Simulation summary

Calculations on A15 Cr3Rh with PBEsol yield an a of 4.573 Å. Experiment gives it a = 4.674 Å (β A15, annealed 450 h at 1020 °C).
Calculations on Ba2Ag2AsSb (P-6m2) with r²SCAN yield an a of 4.755 Å and a cell parameter along the c axis of 9.150 Å.
With r²SCAN, we obtain for Co substituting for Cu (next to 3 Au, 5 In and 6 Ni) in Ni5AuCu2In4 (P3m1) (1 in 6) an a of 4.271 Å, a cell parameter along the c axis of 11.07 Å, a mean dopant-site bond length (CN = 14) of 2.853 Å and a volume change per atom of -0.100 %.
With r²SCAN, we obtain for Br substituting for Te (next to 3 Hf) in a sheet of Hf3SnSe6Te2 (1 in 6) an a of 3.833 Å, a b-axis lattice constant of 13.52 Å, a vertical height h between the lowest and highest atoms of 3.455 Å, a mean dopant-site bond length (CN = 3) of 2.850 Å and a relative change in area per atom of 0.541 %.